Simulation summary

compound; space group; method; result
Ag1 Cu2 Ge1 Se4; I-42m, tetragonal; r2SCAN meta-GGA; "electric field gradient Vzz at Ag 3.93 ×10²¹ V/m²; electric field gradient asymmetry η at the silver nucleus 0.00; electric field gradient Vzz at Cu -0.43 ×10²¹ V/m²; electric field gradient asymmetry η at the copper nucleus 0.00; magnitude of CQ(Cu) 2.29 MHz; frequency of the uppermost Cu NQR line 1.14 MHz"
Fe1 La2 N2; I4/mmm, tetragonal; r2SCAN meta-GGA; "La 5d orbital occupancy per atom 1.7; barycentre of the filled part of the La 5d band referenced to the Fermi energy -2.64 eV; La 4f orbital occupancy per atom 0.2; barycentre of the filled part of the La 4f band referenced to the Fermi energy -2.26 eV; Fe 3d orbital occupancy per atom 6.4; barycentre of the filled part of the Fe 3d band referenced to the Fermi energy -2.71 eV"